DFT results

compound & symmetry & case & functional & remark & result \\
\hline
MoWB$_2$O$_8$ & P$\bar{4}$ & (2,2) superlattice & r2SCAN & - & enthalpy of formation -2.1 eV per atom \\
BaAuP & I$\bar{4}$m2 & - & r2SCAN & - & enthalpy of formation -1.0 eV per atom \\
Sr$_4$NiCo$_3$ & Pmm2 & - & MACE-MPA-0 (machine-learned potential) & - & atomic volume 27 Å^3/atom \\
TaMnNi$_2$ & I4/mmm & - & MS-B86bl & - & magnetization M 0.7 μB/atom \\
Ta$_2$Mo$_2$CoIrRh$_2$ & Pmmm & (2,2) superlattice & HSE06 & - & electronic density of states near the Fermi level (within about 0.4 eV) 0.596 states/eV per atom \\
Ca$_2$Mg$_4$Se$_3$S$_3$ & P2/c & (2,2) superlattice & HSE06 & - & enthalpy of formation -1.7 eV per atom \\
Ru$_3$Co$_2$Ni & P3m1 & - & PBEsol & - & enthalpy of formation 0.1 eV per atom \\
Zr2SnPt & C2/m & 2 + 2 superlattice & PBEsol & - & electronic density of states near the Fermi level (within about 0.4 eV) 0.715 states/eV per atom; polycrystalline shear modulus in the Voigt-Reuss-Hill approximation 42.35 GPa; isotropic Young's modulus in the Voigt–Reuss–Hill (VRH) scheme 114.3 GPa; Poisson's ratio (Voigt–Reuss–Hill average) 0.350; speed of sound (longitudinal, polycrystalline) 4.297 km/s; polycrystalline shear wave velocity 2.065 km/s \\
OsAl$_2$ & Pnma & - & PET-MAD-S 1.6 (machine-learned potential) & - & atomic volume 14 Å^3/atom \\
HfNbSe$_2$Te$_2$ & P3m1 & - & r2SCAN+rVV10 & - & electronic density of states near the Fermi level (within about 0.4 eV) 0.428 states/eV per atom; polycrystalline shear modulus in the Voigt-Reuss-Hill approximation 23.45 GPa; isotropic Young's modulus in the Voigt–Reuss–Hill (VRH) scheme 56.92 GPa; single-crystal elastic constant C11 101.3 GPa; single-crystal elastic constant C12 19.88 GPa; single-crystal elastic constant C13 11.57 GPa \\
BaMg$_2$AuCd & I4mm & - & SevenNet-0 (machine-learned potential) & doubtful: it relaxed to a cell whose proportions differ from the given one's by over 8% & bulk elastic modulus 36 GPa \\
Au$_2$NiRhO$_4$ & R$\bar{3}$m & (1,1) superlattice & optB88-vdW & - & magnetization M 0.1 μB/atom \\